Computed values

IrSi (space group Pnma, #62), Si monovacancy by RPBE + transition-state theory with r2SCAN vibrations (remark: the same calculation in r2SCAN missed its lab check on diffusion in compounds; the perfect crystal would probably distort at 0 K; a lower path may exist; the crystal distorts easily, so it may depend on the cell; an unusually small prefactor, for which the harmonic approximation is untested) → log10 of the defect's own diffusion coefficient in cm²/s at 300 °C (along a) -15.8